Simulation summary

ThIr3B2 [P6/mmm]; DFT-r2SCAN; partial DOS of Th 6d states at E_F per eV and Th atom: 0.32; partial DOS of Th 5f states at E_F per eV and Th atom: 0.15; partial DOS of Ir 5d states at E_F per eV and Ir atom: 0.31; partial DOS of B 2p states at E_F per eV and B atom: 0.12
Sc6C2NS2 [C2/m]; DFT-r2SCAN; stiffness coefficient c46: 9.4 GPa
BaSrCuGe3 [Fmmm]; DFT-r2SCAN; solar absorptance at zero transmittance: 56 %; visible light transmittance of a 10 nm film: 29 %; width of the hyperbolic frequency range: 0.00 eV; average interband ε₂ between 800 and 2500 nm: 16
Rb3ReBr2F6 [C2/m]; DFT-r2SCAN; conduction-band effective mass: 11.00 m_e
AcZnGeI [R-3m]; DFT-HSE06; calculated minimum vertical gap between the valence and conduction bands: 0.98 eV; calculated energy gap including spin-orbit interaction: 0.81 eV; calculated lowest direct energy gap with spin–orbit effects: 0.93 eV
MnRuAl2 [P4/mmm]; DFT-r2SCAN; L*: 77; CIELAB a*: -2; CIE b*: -1; chroma C*: 3
BiSnSe [P3m1]; r2SCAN+rVV10; m*_DOS (electrons): 0.55 m_e; electron effective density of states (Nc) at 300 K: 1e+19 cm⁻³; splitting between the lowest and second-lowest conduction bands: 0.89 eV; hole mass: 0.23 m_e; m*_DOS,h: 1.5 m_e; 300 K effective density of valence-band states N_V: 4.8e+19 cm⁻³
C8H12CdN6S4 [P21/c]; r2SCAN+rVV10; effective electron mass at 2° to the a direction: 1.6 m_e; m_e* (2° from c*): 22 m_e; electron mass parallel to the b-axis: 32 m_e
La2MgPt2Zn3 [Cm]; DFT-r2SCAN; V_zz at the Mg nucleus: 0.91 ×10²¹ V/m²; η_Q(Mg): 0.94; unsigned quadrupole coupling constant (QCC) of Mg: 4.40 MHz; highest NQR transition frequency for Mg: 1.18 MHz
Ti3Si4 [Cmcm]; DFT-r2SCAN; L*: 77; CIELAB a*: 2; CIE b*: 3; chroma C*: 4
C14H12N6O6Zn [P21/c]; r2SCAN+rVV10; hole mass along the a-axis: 3.1 m_e; m_h* (∥ b): 9.8 m_e
La2Pd4AuP3 [P-4m2]; DFT-r2SCAN; partial DOS of La 5d states at E_F per eV and La atom: 0.48; partial DOS of La 4f states at E_F per eV and La atom: 0.11; partial DOS of Pd 4d states at E_F per eV and Pd atom: 0.37; partial DOS of Au 5d states at E_F per eV and Au atom: 0.096; partial DOS of P 3p states at E_F per eV and P atom: 0.51